DFT results

According to r2SCAN, O vacancy with added H near the amorphous HfO2/amorphous InGa3Zn2O8 interface (5.8 Å into the amorphous HfO2 from interface 1) (remark: one site in one model; a lower structure may be missing; the passivant doesn't stay bonded at the defect; not checked against measurements) has a passivation reaction energy (negative if exothermic) exchanging atoms with H2 molecules (Fermi level at mid-gap of amorphous InGa3Zn2O8) of -1.66 eV.

At the HISS level, a Ga vacancy with added 2 H near the interface of amorphous SiO2 on amorphous InGaZnO4 (model 2) (2.4 Å into the amorphous InGaZnO4 from interface 1) (remark: one site in one model; includes a wider rearrangement of the stack; the defect moves or rebonds away from this site; not checked against measurements) shows a passivation reaction energy (negative if exothermic) exchanging atoms with H2 molecules (Fermi level at mid-gap of amorphous InGaZnO4) of -3.66 eV.